interstitial O near the interface of Al2O3 on cation-terminated In0.5Ga0.5As(001), 9.0 Å into the In0.5Ga0.5As from interface 2, the lower cation-terminated (001) face of In0.5Ga0.5As against Al2O3, bonded to 1 As + 1 Ga at charge 0, bonded to 2 Ga + 2 In at charge -2 / HISS (remark: one site in one model; shallow levels aren't counted) / charge state stable throughout the band gap of In0.5Ga0.5As: 0.00 e